crystal, symmetry, case, method, V/N [Å^3/atom]
ZrCu, #129, -, MEAM (force field), 17.2
In3GaSb2P2, #35, P = 4 GPa, DFT-PBEsol, 26.5
InGa3Se3S, P3m1, -2.4% biaxial strain in the (0001) plane, SevenNet-l3i5+D3(BJ) (machine-learned potential), 24.2
MgZnO2, P3m1, +2.4% biaxial strain in the (0001) plane, DFT-PBE, 12.5